DFT results

r2SCAN ΔSCF on r2SCAN+rVV10 geometries run on hydroxylated monoclinic ZrO2(-111), with 4.5 bridging OH per nm², surface Zr atom (bonded to 6 O, and to O of the adsorbate; 1.6 Å below the adsorbate-free surface's top heavy atom) beside adsorbed atomic O, coverage 0.75 per nm² (remark: its lab check passed, but had no case like this; a bond of the surface opens; less sure for a transition metal in a compound) finished: Zr 3d5/2 CLS relative to the substrate component = -0.06 eV, initial-state Zr 3d5/2 chemical shift referenced to the substrate signal = -0.16 eV, relaxation contribution to the Zr 3d5/2 chemical shift with respect to the substrate peak = 0.10 eV